Simulation summary

1. TiSi2 (Cmcm), V_Si–N complex, minimum-energy V_Si site, local environment of N: 3 Si, 2 Ti: RPBE on rescaled r2SCAN geometries (remark: not checked against measurements) binding energy of interstitial N to the vacancy (positive if they attract, without zero-point energy) 0.54 eV, binding energy of interstitial N to the vacancy (positive if they attract, with zero-point energy from r2SCAN) 0.54 eV